Simulation summary

Within r²SCAN+rVV10, a freestanding (010)-oriented ZrO$_2$ thin film 6 cation layers thick, cut from the ferroelectric orthorhombic Pca2_1 phase (polar axis c, 2×1 cell, bare, doped with 2 N for O and 1 O vacancy per 54 Å² cell, dopants in the outermost cation layer) (remark: not checked against measurements) is found to have an average number of cation neighbors of N of 4, a mean nitrogen bond length ⟨d⟩ of 2.145 Å, a mean QTAIM charge of N of -1.66 e, a closest N···N contact distance of 2.72 Å, a distance from the O vacancy to the nearest N atom of 3.26 Å and a mean bond-vector change far from the dopant atoms of 0.13 Å.